Simulation summary

formula & system & method & remark & shortest H_ads–Mo_surf bond distance [Å] & largest Δd(Si-H) on adsorption [Å] & largest Δd(Si-N) on adsorption [Å] \\
\hline
trisilylamine adsorbed on Mo(110), with half a layer of O in threefold hollows (2×1) & coverage 0.89 per nm², intact & r2SCAN+rVV10 & at best metastable, as a reacted form is lower in r2SCAN+rVV10 & 1.98 & 0.071 & 0.021 \\